Compound	Symmetry	Method	Result
MgRuAgIn	P-42m	MACE-MPA-0 (machine-learned potential)	lowest zone-center optical phonon frequency (negative if imaginary) 52.54 cm-1
V<sub>4</sub>FeTe<sub>4</sub>	I4/m	r2SCAN	formation energy -0.3 eV/atom